Calculated properties

CsHoZnSe$_3$ (Cmcm)
functional: r2SCAN+rVV10
elastic constant (C11): 73.3 GPa
elastic constant (C12): 16.5 GPa
elastic constant (C13): 12.1 GPa
elastic constant (C22): 39.4 GPa
elastic constant (C23): 12.4 GPa
elastic constant (C33): 90.2 GPa